DFT results

| Crystal | Symmetry | Method | Resistivity times mean free path along worst axis [×10⁻¹⁶ Ω m²] | Spin polarisation of current [%] |
|---|---|---|---|---|
| Ni5Pt6 | P2/m | r²SCAN | 12.0 | 42 |